Within DFT-r2SCAN, He at an interstitial site in RbBaHf6N9 (Imm2) is found to have a binding energy of one added He atom of -0.14 eV, a volume that one added He atom takes up of 0.5 Å³ and a change of the cell's net moment with one He atom added of 0.00 μB.

He at an interstitial site in KZr2NiIr3PdAl2SbAs (R3m) was studied in DFT-r2SCAN (remark: in a cell of 36 atoms), where its binding energy of one added He atom equals -0.31 eV and its volume that one added He atom takes up equals 4.0 Å³.

He at an interstitial site in Ta14Nb4W6GeS3 (P4mm) was studied in DFT-PBEsol, where its binding energy of one added He atom equals -1.79 eV, its volume that one added He atom takes up equals 177.2 Å³ and its change of the cell's net moment with one He atom added equals 0.00 μB.

He at an interstitial site in NiSi3P4 (I-42m) was studied in DFT-r2SCAN, where its binding energy of one added He atom equals -1.58 eV, its volume that one added He atom takes up equals 5.1 Å³ and its change of the cell's net moment with one He atom added equals 0.00 μB.

Interstitial He in Eu6ClF13 (P21/m) was studied in DFT-r2SCAN, where its binding energy of one added He atom equals -0.56 eV, its volume that one added He atom takes up equals 6.0 Å³ and its change of the cell's net moment with one He atom added equals 0.00 μB.

Interstitial He in ScHf3N5 (Cm) was studied in DFT-r2SCAN (remark: in a cell of 18 atoms), where its binding energy of one added He atom equals -0.84 eV and its volume that one added He atom takes up equals 0.8 Å³.

He at an interstitial site in Sc4Zr4C7 (I4/mmm) was studied in DFT-r2SCAN, where its binding energy of one added He atom equals -0.99 eV, its volume that one added He atom takes up equals 2.4 Å³ and its change of the cell's net moment with one He atom added equals -1.03 μB.

Within DFT-r2SCAN, He at an interstitial site in Hf2Zn2N (P-1) is found to have a binding energy of one added He atom of -1.67 eV, a volume that one added He atom takes up of 12.4 Å³ and a change of the cell's net moment with one He atom added of 0.00 μB.

Within DFT-r2SCAN, He at an interstitial site in Y4Zr5W2C8 (C2/m) is found to have a binding energy of one added He atom of -1.50 eV, a volume that one added He atom takes up of 4.2 Å³ and a change of the cell's net moment with one He atom added of 0.00 μB.

He at an interstitial site in Ta4Ni3P4 (Pm) was studied in DFT-r2SCAN (remark: in a cell of 22 atoms), where its binding energy of one added He atom equals -2.29 eV and its volume that one added He atom takes up equals 4.5 Å³.

He at an interstitial site in ZrIrSb (F-43m) was studied in DFT-r2SCAN (remark: in a cell of 12 atoms), where its binding energy of one added He atom equals -0.97 eV and its volume that one added He atom takes up equals 2.5 Å³.

He at an interstitial site in Hf3N4 (P63/m) was studied in DFT-r2SCAN, where its binding energy of one added He atom equals -0.06 eV, its volume that one added He atom takes up equals 0.3 Å³ and its change of the cell's net moment with one He atom added equals 0.00 μB.

He at an interstitial site in Y5Ni10Al2 (Cm) was studied in DFT-r2SCAN (remark: in a cell of 17 atoms), where its binding energy of one added He atom equals -1.04 eV and its volume that one added He atom takes up equals 2.8 Å³.

He at an interstitial site in Zr3Ti2Si3 (P63/mcm) was studied in DFT-r2SCAN, where its binding energy of one added He atom equals -2.38 eV, its volume that one added He atom takes up equals 5.1 Å³ and its change of the cell's net moment with one He atom added equals 0.00 μB.

Interstitial He in K2SiO3 (Cmce) was studied in DFT-r2SCAN, where its binding energy of one added He atom equals -0.43 eV and its volume that one added He atom takes up equals 7.2 Å³.

Within DFT-r2SCAN, He at an interstitial site in moganite (SiO2) (C2/c) is found to have a binding energy of one added He atom of -0.33 eV, a volume that one added He atom takes up of 9.9 Å³ and a change of the cell's net moment with one He atom added of 0.00 μB.